| crystal | space group | case | method | onset of the high-absorption region (α ≥ 10/μm) [eV] | spectral reflectance at 589 nm [%] | 589 nm refractive index | extinction coefficient at 589 nm | 193 nm refractive index | extinction coefficient at 193 nm | experiment |
|---|---|---|---|---|---|---|---|---|---|---|
| tetragonal Bi4Ge3O12 | No. 139 | +3% uniaxial strain along [110] | HSE06+D3(BJ) | 4.849 | 16.68 | 2.381 | 0.000 | 2.940 | 1.654 | unstrained Bi4Ge3O12 (phase not stated): refractive index = 2.15 (scintillator, emission peak 480 nm) |